We ran rVV10 on Ga4TeSeS2 [R3m] and found that its softest optical mode frequency at q = 0 (negative if unstable) is 18.91 cm-1.

We ran DFT-r2SCAN on lithium scandium tin oxide (LiScSn2O6) [R3] (uniaxial strain ε = +1.2% along [0001]) and found that its softest optical mode frequency at q = 0 (negative if unstable) is 168.2 cm-1.

When InGaBAs3 [Cm] is calculated with DFT-r2SCAN, the softest optical mode frequency at q = 0 (negative if unstable) is 64.87 cm-1.

When Ta4Nb4NiPd3 [I4mm] (at 3 GPa) is calculated with DFT-PBEsol, the softest optical mode frequency at q = 0 (negative if unstable) is 57.08 cm-1.

When perovskite YRuO3 is calculated with DFT-PBEsol, the softest optical mode frequency at q = 0 (negative if unstable) is 80.11 cm-1.

We ran DFT-HSE06 on AuMgBi intermetallic [F-43m] (at 3 GPa) and found that its softest optical mode frequency at q = 0 (negative if unstable) is 116.0 cm-1.

We ran DFT-r2SCAN on barium lead fluoride (BaPb2F6) [Immm] (at 5 GPa) and found that its softest optical mode frequency at q = 0 (negative if unstable) is 59.91 cm-1, its mean high-frequency relative permittivity is 2.914 and its n∞ (orientational average) is 1.707.

When gallium aluminum phosphide (Ga2AlP3) [I-4m2] is calculated with DFT-PBEsol, the softest optical mode frequency at q = 0 (negative if unstable) is 95.56 cm-1, the directionally averaged lattice thermal conductivity κL at 300 K is 44.97 W/m-K, the κ_lat ⊥ c at 300 K is 47.91 W/m-K and the direction-averaged lattice contribution to the thermal conductivity at 300 K with every element isotopically pure is 46.17 W/m-K.